| Compound | Space group | Theory | Lowest zone-centre optic mode frequency (negative when imaginary) [cm-1] |
|---|---|---|---|
| MgO6Sc2Zr | P4/mmm, tetragonal | GGA-PBEsol | -291.0 |